At the HSE06 level, a neutral F interstitial in SrCoAsO₆ (P312) (pure-element reservoirs, 27-atom supercell) shows a formation energy of -2.48 eV.